Simulation summary

| Compound | Space group | Method | Resistivity times mean free path along worst axis [×10⁻¹⁶ Ω m²] |
|---|---|---|---|
| LaAg3Al2 | Cmcm | DFT (r2SCAN) | 24.4 |
| tetragonal BaAu<sub>2</sub>Al<sub>2</sub> | I4/mmm | DFT (r2SCAN) | 18.5 |
| NiRu3As8 | P2/m | DFT (r2SCAN) | 49.8 |
| orthorhombic YPdAu<sub>2</sub> | Fmmm | DFT (r2SCAN) | 17.7 |
| AgAuIn4 | P4/mmm | DFT (r2SCAN) | 11.8 |
| tetragonal Mg<sub>3</sub>CrRh<sub>4</sub> | P4/mmm | DFT (r2SCAN) | 15.6 |
| tetragonal SrAg<sub>3</sub>Ge | I4mm | DFT (r2SCAN) | 22.2 |
| rhombohedral Ir<sub>2</sub>Cu<sub>3</sub> | R-3m | DFT (r2SCAN) | 17.8 |